compound; case; theory; remark; result
short-circuited thin-film capacitor of (001)-oriented P4mm BaTiO3 contacted by the NiO2 planes of two LaNiO3(001) electrodes; 17 cation planes with BaO outermost, LaNiO3 (Pm-3m perovskite) strained to the film's in-plane cell, sharp-interface monodomain model; PBEsol with a finer k-mesh on r2SCAN+rVV10 geometries; "the same calculation in r2SCAN+rVV10 missed its lab check; sensitive to spin; a band edge is near the Fermi level in r2SCAN+rVV10, so carriers may spill into the film; includes any change in the interface's bonding"; n-type SBH difference between polarization states (away from minus toward the electrode) 0.57 eV
a shorted capacitor of polar (Pca21) Hf0.5Zr0.5O2 (001) between Ti-ended TiN(111) electrodes; 8 cation planes thick, ordered alloy, rock-salt TiN strained to fit the film, abrupt single-domain model, polarization counted from cubic fluorite, with 1/2 F added for each outermost cation at its top interface, at the top electrode; LDA on r2SCAN+rVV10 geometries; "the same calculation in r2SCAN+rVV10 missed its lab check; sensitive to spin; includes any change in the interface's bonding"; n-type SBH difference between polarization states (away from minus toward the electrode) -0.16 eV
wurtzite Al0.67Sc0.33N(0001) capacitor with short-circuited Al(111) electrodes; 8 cation planes thick, ordered alloy with zigzag chains of the rarer cation, fcc Al strained to fit the film, abrupt single-domain model, with 1/3 O added for each outermost cation at its top interface, at the bottom electrode; r2SCAN+rVV10; "this method missed its lab check; an electrode reconstructed; includes any change in the interface's bonding"; "n-type SBH difference between polarization states (away from minus toward the electrode) -0.12 eV; change in electron barrier height on polarisation reversal (away from the electrode minus towards it, rescaled to a thick film) -0.12 eV; effective screening length of the metal–ferroelectric interface -0.005 Å"
a shorted capacitor of tetragonal (P4mm) PbTiO3 (001) between Pt(001) electrodes; 17 cation planes thick, ending in PbO, fcc Pt strained to fit the film, abrupt single-domain model, with Ca in place of all the outermost cations at its top interface, at the top electrode; PBEsol with a finer k-mesh on r2SCAN+rVV10 geometries; "the same calculation in r2SCAN+rVV10 missed its lab check; carriers spilled into the film in r2SCAN+rVV10, so barriers and fields reflect a pinned band edge, not the interface; includes any change in the interface's bonding"; n-type SBH difference between polarization states (away from minus toward the electrode) 1.55 eV
wurtzite AlN(0001) capacitor with short-circuited V(110) electrodes; t_FE = 8 cation layers, V (bcc) strained to the FE, abrupt interfaces, single domain; PBEsol on r2SCAN+rVV10 geometries; "the same calculation in r2SCAN+rVV10 missed its lab check; includes any change in the interface's bonding"; n-type SBH difference between polarization states (away from minus toward the electrode) -0.97 eV
a shorted capacitor of polar (Pca21) Hf0.5Zr0.5O2 (001) between V(110) electrodes; 8 cation planes thick, ordered alloy, bcc V strained to fit the film, abrupt single-domain model, polarization counted from cubic fluorite; PBEsol with a finer k-mesh on r2SCAN+rVV10 geometries; "the same calculation in r2SCAN+rVV10 missed its lab check; includes any change in the interface's bonding"; n-type SBH difference between polarization states (away from minus toward the electrode) 0.42 eV
wurtzite Al0.67Sc0.33N(0001) capacitor with short-circuited Nb(110) electrodes; 8-cation-layer monodomain film, minority cations ordered in zigzag chains, sharp interfaces, bcc Nb electrodes strained to the film lattice; PBEsol with a finer k-mesh on r2SCAN+rVV10 geometries; "the same calculation in r2SCAN+rVV10 missed its lab check; the electrode is strained by up to 5.1%; includes any change in the interface's bonding"; n-type SBH difference between polarization states (away from minus toward the electrode) -0.09 eV
metal-ferroelectric-metal stack of (001)-oriented Pca2_1 Hf0.5Zr0.5O2 and Mo(001) electrodes at zero bias; sharp-interface monodomain model, 8 cation planes, ordered alloy supercell, Mo (bcc, Im-3m) strained to the film's in-plane cell, cubic fluorite reference for P; TASK on r2SCAN+rVV10 geometries; "the same calculation in r2SCAN+rVV10 missed its lab check; the electrode is strained by up to 5.6%; includes any change in the interface's bonding"; n-type SBH difference between polarization states (away from minus toward the electrode) -0.33 eV
a shorted capacitor of wurtzite AlN (0001) between Pd(110) electrodes; 8 cation planes thick, fcc Pd strained to fit the film, abrupt single-domain model; RPBE on r2SCAN+rVV10 geometries; "the same calculation in r2SCAN+rVV10 missed its lab check; includes any change in the interface's bonding"; n-type SBH difference between polarization states (away from minus toward the electrode) 0.82 eV
wurtzite GaN(0001) capacitor with shorted WSi2(110) electrodes; 8 cation planes thick, tetragonal WSi2 strained to fit the film, abrupt single-domain model; LDA on r2SCAN+rVV10 geometries; "the same calculation in r2SCAN+rVV10 missed its lab check; the electrode is strained by up to 6.1%; an electrode reconstructed; includes any change in the interface's bonding"; n-type SBH difference between polarization states (away from minus toward the electrode) -0.84 eV
a shorted capacitor of polar (Pca21) Hf0.5Zr0.5O2 (111) between Ag(111) electrodes; 6 cation planes thick, ordered alloy, fcc Ag strained to fit the film, abrupt single-domain model, polarization counted from cubic fluorite; PBEsol with a finer k-mesh on r2SCAN+rVV10 geometries; "the same calculation in r2SCAN+rVV10 missed its lab check; the electrode is strained by up to 6.6%; an electrode reconstructed; includes any change in the interface's bonding"; n-type SBH difference between polarization states (away from minus toward the electrode) 0.65 eV
wurtzite AlN(0001) capacitor with shorted VN(110) electrodes; 8-cation-layer monodomain film, abrupt interfaces, NaCl-type VN strained to match; LDA on r2SCAN+rVV10 geometries; "the same calculation in r2SCAN+rVV10 missed its lab check; the electrode is strained by up to 7.3%; an electrode reconstructed; includes any change in the interface's bonding"; n-type SBH difference between polarization states (away from minus toward the electrode) 0.46 eV